First-principles data

According to r²SCAN+rVV10, LiAgO2 (Imm2) has a volumetric mass density of 5.05 g/cm³, a signed distance to the hull of all other phases (positive above) of 80 meV per atom and an atomisation energy per atom of 3.47 eV atom⁻¹.
According to DFT-PBE, orthorhombic Cr2PtAu (Pmmm, #47) has a volumetric mass density of 13.62 g/cm³, a signed distance to the hull of all other phases (positive above) of 45 meV per atom, an atomisation energy per atom of 4.33 eV atom⁻¹ and a total DOS at the Fermi energy of 0.79 per eV per atom.